Calculations on tetragonal Mn₂FeGa with r²SCAN yield a volume of 12.9 Å³/atom.